Calculated properties

[LAK on r2SCAN geometries] InGaZnO₄ quenched into the amorphous state at 270 K ps⁻¹, O atom (bonded to 3 In and 1 Ga; 3.59 Å from the defect) at an O vacancy (charge 0; the missing O was bonded to 2 In and 1 Ga; nearest metals Ga at 1.7 Å, In at 2.0 Å, In at 2.5 Å, Zn at 2.9 Å and In at 3.0 Å) (remark: such values missed their lab check; a learned potential made the glass): ¹⁷O quadrupolar coupling constant C_Q = 1.26 MHz